DFT results

Task: estimate the SCAN result for Ge5C3 [P-43m].
Answer: ΔH_mix from the Fd-3m end members C and Ge 608.5 meV/atom

Task: estimate the GGA-PBEsol result for Ge3C5 [P-43m, No. 215] (remark: doubtful: it includes the strain energy of another functional's geometry).
Answer: ΔH_mix from the Fd-3m end members C and Ge 754.8 meV/atom

Task: estimate the GGA-PBE result for GeC7 [P-43m, No. 215].
Answer: ΔH_mix from the Fd-3m end members C and Ge 718.8 meV/atom